Calculated properties

tetragonal (P42/nmc) ZrO2 with Ca on 3.12% of the cation sites and compensating vacancies on 1.56% of the O sites, clamped to the polar phase's (111) plane at +2% biaxial strain, in its own lowest orientation, one quasi-random Zr31CaO63 cell | r²SCAN+rVV10 (remark: the tetragonal cell is distorted, and is tetragonal only on average) | Ca effective coordination number: 6.4 | mean bond length around Ca: 2.328 angstrom | Zr effective coordination number: 6.4 | mean bond length around Zr: 2.147 angstrom | O effective coordination number: 3.2 | mean bond length around O: 2.151 angstrom
tetragonal (P42/nmc) Hf0.5Zr0.5O2 with Ca on 3.12% of the cation sites and compensating vacancies on 1.56% of the O sites, clamped to the polar phase's (111) plane at 0% biaxial strain, in its own lowest orientation, one quasi-random Zr16Hf15CaO63 cell | r²SCAN+rVV10 | Ca effective coordination number: 6.7 | mean bond length around Ca: 2.319 angstrom | Hf effective coordination number: 6.5 | mean bond length around Hf: 2.133 angstrom | Zr effective coordination number: 6.7 | mean bond length around Zr: 2.155 angstrom
Pca2₁ HfO2 with 6.25% Ca on cation sites, compensated by vacancies on 3.12% of O sites, (111) film, εxx = εyy = 0%, single SQS cell (Hf30Ca2O62) | r²SCAN+rVV10 | Ca effective coordination number: 5.9 | mean bond length around Ca: 2.304 angstrom | Hf effective coordination number: 6.6 | mean bond length around Hf: 2.124 angstrom | O effective coordination number: 3.4 | mean bond length around O: 2.129 angstrom
Ca-substituted Pbca HfO2 (antipolar orthorhombic), Ca/(all cations) = 3.12%, compensating O vacancy site fraction = 1.56%, epitaxial constraint: polar phase (001), biaxial strain -2%, orientation of lowest energy for this phase, 1 SQS, Hf31CaO63 | r²SCAN+rVV10 | Ca effective coordination number: 6.0 | mean bond length around Ca: 2.300 angstrom | Hf effective coordination number: 6.7 | mean bond length around Hf: 2.129 angstrom | O effective coordination number: 3.4 | mean bond length around O: 2.130 angstrom